| Compound | Case | Functional | Remark | ETS relative to the separated reactants [eV] |
|---|---|---|---|---|
| monoclinic HfO2(-111) hydroxylated to 2.3 OH/nm² at terminal sites and 2.3 OH/nm² at bridging sites | reaction O-[C3H9Si]* + Ru(EtCp)2 → O-Ru(EtCp)* + [C3H9Si]EtCp (Ru(EtCp)2 = bis(ethylcyclopentadienyl)ruthenium) at a full inhibitor layer of (dimethylamino)trimethylsilane (bound by SiMe3(NMe2) + H* → SiC3H9* + C2H7N; 3.1 per nm²), 1.31 nm² of surface per supercell | r²SCAN+rVV10 | not checked against measurements; from a constrained structure, not a true saddle | 5.35 |